{"formula": "Co2InSb", "sg": "P21", "xc": "PET-OMat-S (machine-learned potential)", "lowest zone-centre optic mode frequency (negative when imaginary) [cm⁻¹]": 87.09}
{"formula": "ordered Ga0.6Al0.4P0.6As0.4", "sg": "R3m, #160", "xc": "PET-OMat-S (machine-learned potential)", "lowest zone-centre optic mode frequency (negative when imaginary) [cm⁻¹]": 49.20}
{"formula": "Ga5PAs4", "sg": "R3m", "xc": "PET-OMAD-S+D3(BJ) (machine-learned potential)", "lowest zone-centre optic mode frequency (negative when imaginary) [cm⁻¹]": 40.88}
{"formula": "CoNiB", "sg": "Ima2, #46", "xc": "MACE-MPA-0 (machine-learned potential)", "lowest zone-centre optic mode frequency (negative when imaginary) [cm⁻¹]": 137.1}
{"formula": "ordered NiGe0.5Si0.5", "sg": "Pmn2_1, #31", "xc": "PBEsol", "lowest zone-centre optic mode frequency (negative when imaginary) [cm⁻¹]": 126.4}
{"formula": "RuCoSi2", "sg": "P2_1, #4", "xc": "PET-OMat-S (machine-learned potential)", "lowest zone-centre optic mode frequency (negative when imaginary) [cm⁻¹]": 139.2}
{"formula": "GaAlB2N4", "sg": "Cm", "xc": "PBEsol", "lowest zone-centre optic mode frequency (negative when imaginary) [cm⁻¹]": 188.5, "orientationally averaged electronic relative permittivity εr,∞": 5.154, "zero-frequency electronic refractive index (directional average)": 2.270}
{"formula": "Pd2Ni3", "sg": "C2/m", "xc": "MEAM (force field)", "lowest zone-centre optic mode frequency (negative when imaginary) [cm⁻¹]": 123.1}
{"formula": "BiSbSTe2", "sg": "R3m, #160", "xc": "PBE+D3(BJ)", "lowest zone-centre optic mode frequency (negative when imaginary) [cm⁻¹]": 46.93}
{"formula": "PtPd3Ni2Si3", "sg": "Amm2, #38", "xc": "PBEsol", "lowest zone-centre optic mode frequency (negative when imaginary) [cm⁻¹]": 83.07}
{"formula": "CoAg", "sg": "P63/mmc", "xc": "PBEsol", "lowest zone-centre optic mode frequency (negative when imaginary) [cm⁻¹]": 61.40}
{"formula": "HfTaNbC3", "sg": "P3m1, #156", "xc": "PBEsol", "lowest zone-centre optic mode frequency (negative when imaginary) [cm⁻¹]": 113.4}